| Formula | Space group | Method | Result |
|---|---|---|---|
| YAu4Bi | F-43m | r2SCAN | smallest gold–gold separation d_min 2.81 angstrom; minimum Au–Bi interatomic distance 3.31 angstrom; minimum Y–Au interatomic distance 3.31 angstrom |
| TiNiRhSn | F-43m | r2SCAN | interband ε2 at 3 eV 24; interband ε2 at 5 eV 9.6 |
| ordered Cs0.25Rb0.75Cl | Pm-3m | r²SCAN+rVV10 | 5p-projected electron count per Cs site in the occupied bands 6.0; Cs 5p-band center vs. VBM (occupied states) -5.61 eV; 4p-projected electron count per Rb site in the occupied bands 6.0; Rb 4p-band center vs. VBM (occupied states) -8.50 eV; 3p-projected electron count per Cl site in the occupied bands 5.8; Cl 3p-band center vs. VBM (occupied states) -0.49 eV |
| MnInCrS4 | Imma | r2SCAN | pressure coefficient of the band gap dE_g/dP -19.5 meV/GPa; calculated volume deformation potential of the band gap aV 1.54 eV; calculated hydrostatic deformation potential of the lowest direct gap (dE/d ln V) 1.54 eV; d(log moment)/d(log volume) 0.28; bulk modulus B 79.3 GPa |